## Ag4TeSe5 (I4/m)
MACE-MPA-0 (machine-learned potential) results
remark: without LO-TO splitting
highest-frequency Γ mode without LO–TO splitting: 141 1/cm

## AlIn2GaP3Sb (Pm), +1.6% biaxial strain in the (001) plane
SevenNet-l3i5 (machine-learned potential) results
E(ε) − E(0): 5.082 meV atom⁻¹
average in-plane normal stress (+ tensile, − compressive): 1.941 GPa

## Pt2Ni3Pb4 (P3m1), -1.5% biaxial strain in the (0001) plane
SevenNet-0 (machine-learned potential) results
mean atomic volume: 19.5 Å3/atom

## zircon-type GdVO4, -0.75% biaxial strain in the (100) plane
HSE06 results
largest local magnetic moment (spin contribution): 6.843 μB

## CdLa2MnO6 (R-3)
PBEsol results
mean atomic volume: 12.7 Å3/atom

## Mg2Cd2S3Se (R3m)
PET-OMat-S (machine-learned potential) results
mean atomic volume: 25.5 Å3/atom

## W2MoO6 (P-31m)
WC results
electronic DOS in a window of about ±0.2 eV centered on the Fermi energy: 0.417 states/eV per atom

## Zn3Al2O6 (R3m)
r2SCAN results
Debye temperature from elastic constants: 520.9 K

## WZr2Mo2C5 (R3m), on the lattice of WTi2Mo2C5
r2SCAN results
electronic DOS in a window of about ±0.2 eV centered on the Fermi energy: 0.461 states/eV per atom

## HfRh4In2Si (P4/mmm), +1% biaxial strain in the (001) plane
HSEsol results
computed bandgap energy: 0.00 eV

## LiScZr2O6 (R3)
PBEsol results
average electron effective mass: 2.09 m0

## HfNb3Si2Ge2 (Pm)
rev-vdW-DF2 results
electronic DOS in a window of about ±0.2 eV centered on the Fermi energy: 0.572 states/eV per atom

## Y3NbO7 (Cmcm), +1.6% biaxial strain in the (001) plane
PBEsol results
hole effective mass mh* harmonically averaged over directions: 2.005 m0
E(ε) − E(0): 5.619 meV atom⁻¹
average in-plane normal stress (+ tensile, − compressive): 4.280 GPa

## Ti2NbN3 (Immm)
WC results
computed bandgap energy: 0.00 eV

## Hf6SnBi2 (P-62m), -1.5% uniaxial strain along [0001]
PBEsol results
electronic DOS in a window of about ±0.2 eV centered on the Fermi energy: 0.515 states/eV per atom
E(ε) − E(0): 1.757 meV atom⁻¹
uniaxial stress (tension positive): -1.498 GPa

## HgSnSeTe (R3m)
LDA results
mean atomic volume: 26.1 Å3/atom